Computed values

According to GGA-PBEsol, Cd6LaSc (P4/mmm) has a computed energy gap of 0.00 eV.
At the HSE level, cubic PbMgYTaO₆ (F4̄3m, cubic) shows a computed energy gap of 4.55 eV.
According to r2SCAN-L, trigonal Y₃P₂Bi (P3̄m1, trigonal) (on the lattice of Y3As2Bi) has a computed energy gap of 0.00 eV.
At the GGA-PBEsol level, tetragonal Hf₄CrC₂N₃ (I4mm, tetragonal) (remark: not the ground state) shows a computed energy gap of 0.00 eV.
According to HISS, tetragonal Ti₂Nb₃Ru₅ (P4/mmm, tetragonal) has a computed energy gap of 0.00 eV.
At the HSE level, MAX-phase V₂GaC (-2.4% biaxial strain in the (10-10) plane) shows a computed energy gap of 0.00 eV.
At the DFT-LDA level, trigonal Sr₃MgFe₂O₉ (P3m1, trigonal) shows a computed energy gap of 0.44 eV.
According to HSE06@PBE, a nanosheet of GeBiSbSe₄ has a computed energy gap of 1.04 eV.
According to revPBE0, cubic SiH₄ (I4̄3m, cubic) (-1.6% biaxial strain in the (111) plane) has a computed energy gap of 9.07 eV.
According to HSE06+D3, C2N4O4S3 (C2/c) (-1% biaxial strain in the (001) plane) has a computed energy gap of 2.77 eV.
According to B3LYP, monoclinic Ti₄SnS₁₀ (C2/m, monoclinic) has a computed energy gap of 1.33 eV.
According to mBEEF, C5H9NO3S (P1) has a computed energy gap of 4.62 eV.
According to HISS, tetragonal VMnAl₂ (P4/mmm, tetragonal) (+3% biaxial strain in the (001) plane, other dimensions held) has a computed energy gap of 0.00 eV.
At the LAK level, monoclinic Ca₂N₂Br (C2/c, monoclinic) (+1% biaxial strain in the (010) plane) shows a computed energy gap of 0.00 eV.
At the HSE level, Pd2Pt6In (Imm2) (+2.25% biaxial strain in the (100) plane) shows a computed energy gap of 0.00 eV.
According to DD-PBE0, Ca2C3 (Pnnm) has a computed energy gap of 2.54 eV.
At the GW (G₀W₀@PBEsol) level, tetragonal Ca₂B₂SiO₇ (P4̄2₁m, tetragonal) (-2% uniaxial strain along [100]) shows a computed energy gap of 8.36 eV.
At the GLLB-SC level, hexagonal GeHBr₃ (P6₃, hexagonal) shows a computed energy gap of 5.57 eV.
At the r²SCAN level, monoclinic MgMn₂Cl₆ (C2/m, monoclinic) (remark: not the ground state) shows a computed energy gap of 2.92 eV.
According to MN15, monoclinic MgCdTe₂ (Cm, monoclinic) (Cm order with 54% unlike pairs) has a computed energy gap of 3.16 eV.
According to r²SCAN, orthorhombic VC (Cmcm, orthorhombic) has a computed energy gap of 0.00 eV. In experiments on VC (NaCl type, Fm-3m), the band gap is 0 eV (a metal, no gap).
At the r2SCAN+D3(BJ) level, hexagonal WMo₃Se₈ (P6̄m2, hexagonal) (-3% biaxial strain in the (0001) plane) shows a computed energy gap of 1.06 eV.
According to HSE, orthorhombic Mg₂Pb₂ZnSe₅ (Imm2, orthorhombic) has a computed energy gap of 1.84 eV.
According to MS-PBEl, cubic CdAg₃ (Pm3̄m, cubic) has a computed energy gap of 0.00 eV.
At the HISS level, C4H10 (P21/c) (at 2 GPa) shows a computed energy gap of 9.63 eV.
At the OFR2 level, Fe4PtNi (P6/mmm) shows a computed energy gap of 0.00 eV.
At the evGW0@r2SCAN level, monoclinic C₁₄H₈Se₂ (P2₁/c, monoclinic) (on the lattice of C14H8S2) shows a computed energy gap of 4.11 eV.
According to HSE12s, orthorhombic BaAg₂SiSe₂Te₂ (Fmm2, orthorhombic) has a computed energy gap of 1.39 eV.
According to LAK, Ba2Pb4HfO8 (I4/mmm) has a computed energy gap of 1.24 eV.
At the HSEsol level, tetragonal Pb₂Hg₂SeTe₃ (P4̄m2, tetragonal) shows a computed energy gap of 0.97 eV.
According to r2SCAN+rVV10, Hf3ZnO (Cmcm) has a computed energy gap of 0.00 eV.
According to HSE, cubic LiLuPtGe (F4̄3m, cubic) has a computed energy gap of 0.82 eV.